First-principles data

Calculations on Rb3Al11O18 (C2/m) with HSE06 hybrid DFT yield a calculated Eg^dir of 4.90 eV.
Calculations on Na2CaMn2GeV2O12 (I4_1/acd) with HSE06 hybrid DFT yield a calculated Eg^dir of 2.65 eV.
With HSE06 hybrid DFT, we obtain for Sr2Bi2O5 (P-3) a calculated Eg^dir of 3.38 eV.
With HSE06 hybrid DFT, we obtain for Al2TeO6 (P-31m) a calculated Eg^dir of 3.78 eV, a calculated band gap in the presence of spin-orbit coupling of 3.79 eV, a mass density of 5.57 g/cm^3 and an energy relative to competing phases of 93 meV atom⁻¹.
With r2SCAN+U+rVV10, we obtain for CuPd(HCO3)(NO3)3 (P21) a calculated Eg^dir of 1.11 eV.
Calculations on Si2HCl (P3m1) with HSE06 hybrid DFT yield a calculated Eg^dir of 2.64 eV.
Calculations on BaMg3Ga2Ge2O10Cl2 (P2_1/m) with HSE06 hybrid DFT yield a calculated Eg^dir of 5.63 eV, a mass density of 4.36 g/cm^3 and an energy relative to competing phases of 32 meV atom⁻¹.
Calculations on rhombohedral KNbO3 (R3m) with HSE06 hybrid DFT yield a calculated Eg^dir of 4.63 eV and a calculated band gap in the presence of spin-orbit coupling of 3.65 eV.
With HSE06+D3, we obtain for BaAgCuTe2 (P4/nmm) a calculated Eg^dir of 0.93 eV, a calculated band gap in the presence of spin-orbit coupling of 0.74 eV, a mass density of 7.27 g/cm^3 and an energy relative to competing phases of 29 meV atom⁻¹.
Calculations on Zn4PS2I (I-42m) with HSE06 hybrid DFT yield a calculated Eg^dir of 2.34 eV and a calculated band gap in the presence of spin-orbit coupling of 2.23 eV.
With HSE06 hybrid DFT, we obtain for Cs2RbYH5F (I4mm) a calculated Eg^dir of 3.76 eV and a calculated band gap in the presence of spin-orbit coupling of 3.75 eV.
With HSE06 hybrid DFT, we obtain for CsGaTe2 (C2/c) a calculated Eg^dir of 2.45 eV and a calculated band gap in the presence of spin-orbit coupling of 2.07 eV.
In experiments on PbI2 (P-3m1), the band gap is 2.32 eV (298 K, direct). Calculations on PbI2 (Fd-3m) with HSE06 hybrid DFT yield a calculated Eg^dir of 3.41 eV.
Calculations on Ag2ScS2Cl (P-3m1) with HSE06 hybrid DFT yield a calculated Eg^dir of 1.59 eV and a calculated band gap in the presence of spin-orbit coupling of 1.54 eV.
Calculations on KCuSc2S4 (R3m) with HSE06 hybrid DFT yield a calculated Eg^dir of 2.55 eV and a mass density of 3.22 g/cm^3.
When Cu2CdSiS4 (orthorhombic, Pmn21) is measured, the band gap is 2.45 eV. With HSE06 hybrid DFT, we obtain for Cu2CdSiS4 (P-1) a calculated Eg^dir of 2.39 eV.
Calculations on (NH4)3KSn4F12 (R3) with HSE06 hybrid DFT yield a calculated Eg^dir of 4.86 eV and a calculated band gap in the presence of spin-orbit coupling of 4.85 eV.
With HSE06 hybrid DFT, we obtain for TaVO4 (P2_12_12) a calculated Eg^dir of 2.16 eV and a calculated band gap in the presence of spin-orbit coupling of 2.16 eV.
Calculations on Tl2CaO2 (R-3m) with HSE06 hybrid DFT yield a calculated Eg^dir of 2.33 eV and a calculated band gap in the presence of spin-orbit coupling of 2.28 eV.
When Y2Ti2O7 (Fd-3m) is measured, the density is 5030 kg/m³. Calculations on pyrochlore Y2Ti2O7 (Fd-3m) with HSE06 hybrid DFT yield a calculated Eg^dir of 4.56 eV, a mass density of 5.02 g/cm^3 and an energy relative to competing phases of -5 meV atom⁻¹.
Calculations on LaRu3RhAs12 (R-3) with r2SCAN meta-GGA yield a calculated Eg^dir of 0.40 eV.
Calculations on GdInO3 (P63cm) with HSE06 hybrid DFT yield a calculated Eg^dir of 3.67 eV.
Calculations on CaBe2Al2N4 (P4/m) with HSE06 hybrid DFT yield a calculated Eg^dir of 4.34 eV.
With HSE06 hybrid DFT, we obtain for K4MgTe3 (P2_1) a calculated Eg^dir of 2.72 eV and a calculated band gap in the presence of spin-orbit coupling of 2.51 eV.
With HSE06+D3, we obtain for CaSnTe2 (P-3m1) a calculated Eg^dir of 1.37 eV, a calculated band gap in the presence of spin-orbit coupling of 1.20 eV, a mass density of 5.54 g/cm^3 and an energy relative to competing phases of 70 meV atom⁻¹.
Calculations on Cd3SnSF6 (Pc) with HSE06 hybrid DFT yield a calculated Eg^dir of 2.55 eV.
Calculations on spinel ZnCo2S4 with HSEsol yield a calculated Eg^dir of 2.56 eV, a mass density of 4.84 g/cm^3 and an energy relative to competing phases of 37 meV atom⁻¹.
Calculations on MgSnAs2 (P-4m2) with HSE06+D3 yield a calculated Eg^dir of 0.83 eV and a mass density of 4.62 g/cm^3.
Calculations on MnTi3O7 (P-1) with HSE06 hybrid DFT yield a calculated Eg^dir of 2.60 eV.
With HSE06 hybrid DFT, we obtain for NaAlO2 (Pnma) a calculated Eg^dir of 5.40 eV.
Experiment gives CaO (Fm-3m) a smallest direct gap of 6.88 eV (NaCl type, single crystal, 2 K, direct gap at X point). With HSE06 hybrid DFT, we obtain for B1 CaO a calculated Eg^dir of 5.73 eV.
With HSE06 hybrid DFT, we obtain for CsBiWO6 (Pnma) a calculated Eg^dir of 2.74 eV.